| crystal | space group | functional | spontaneous polarization [μC cm⁻²] |
|---|---|---|---|
| BaSnF4 | P4/nmm | r2SCAN+rVV10, at 0 K, by one route | 0.0 |
| intermetallic Rb2NaAlBi2 | Ibam | r2SCAN+rVV10, at 0 K, by one route | 0.0 |
| VO3H | Cc | r2SCAN+D4, at 0 K, by one route | 116.2 |
| GeF2 | Pnma | r2SCAN, at 0 K, by one route | 0.0 |
| GeBrCl | Pc | optB86b-vdW, at 0 K, by one route | 17.8 |
| Ag2MnHfS4 | Pm | r2SCAN+rVV10, at 0 K, by one route | 16.5 |
| Ge7Sb2Se10 | Cm | r2SCAN+rVV10, at 0 K, by one route | 55.1 |
| wurtzite-derived Zn2SbN3 | - | r2SCAN+rVV10, at 0 K, by one route | 119.7 |